First-principles data

formula; symmetry; method; density ρ [g/cm^3]; ΔE vs. competing phases [meV per atom]
Ra2Ba4Er3Pa3O18; C2/m; r2SCAN+rVV10; 8.30; 3